Calculated properties

- hexagonal Re (P63/mmc, #194), Rh in solid solution: r2SCAN (remark: this method missed its lab check on differences between solutes) activation energy for vacancy-mediated diffusion at equilibrium, referenced to the most stable site 5.30 eV
- cubic Ta (Im-3m, #229), Fe in solid solution: r2SCAN (remark: this method missed its lab check on differences between solutes) activation energy for vacancy-mediated diffusion at equilibrium, referenced to the most stable site 4.13 eV
- hexagonal Zr (P63/mmc, #194), Nb in solid solution: RPBE on r2SCAN geometries (remark: the same calculation in r2SCAN missed its lab check on differences between solutes) activation energy for vacancy-mediated diffusion at equilibrium, referenced to the most stable site 2.65 eV
- Os (P63/mmc), dissolved K: optB86b-vdW on r2SCAN geometries (remark: the same calculation in r2SCAN missed its lab check on differences between solutes) activation energy for vacancy-mediated diffusion at equilibrium, referenced to the most stable site 4.97 eV